Computed values

Compound & Space group & System & Functional & Remark & Mean density of states in a window of roughly ±0.2 eV centred on E_F [states/eV per atom] \\
\hline
VReS2Te2 & P-6m2 & - & PBE+D3(BJ) & - & 0.544 \\
La-Pt compound LaPt5 & P6/mmm & - & PW91 & doubtful & 0.623 \\
TaMoGeSi3 & P4mm & - & DFT (LDA) & - & 0.239 \\
Ti2V2Si3Hf & Pmmm & - & DFT-PBEsol & - & 0.772 \\
Ga2NP & P-6m2 & - & RPBE & doubtful & 0.070 \\
Hf4S5Te2Se & - & two-dimensional (2D) nanosheet & DFT-PBE & doubtful & 0.074 \\
Ru-Cu-Ga compound RuCuGa4 & Pmmm & biaxially strained by -0.75% in the (001) plane & PBE+rVV10L & - & 0.349 \\
yttrium tin germanide YSnGe & Cmcm & same cell size and shape as YAlGe & DFT (LDA) & - & 0.384 \\